compound	space group	case	functional	on-site force constant of Pd (in any direction) [eV/Å²]
MgO	Fm-3m	Pd on Mg's site, charge +2	hybrid DFT (HSE06)	41.0